Simulation summary

* LaSi2 (I41/amd), on the lattice of YSi2: GGA-PBEsol mean NN distance 2.552 Å, average nearest-neighbor distance at the 12-coordinate La site 3.061 Å
* TiRu4Pt (F-43m, cubic), with the lattice vectors of TiCo4Pt: r²SCAN mean NN distance 2.483 Å, average nearest-neighbor distance at the 6-coordinate Ru site 2.356 Å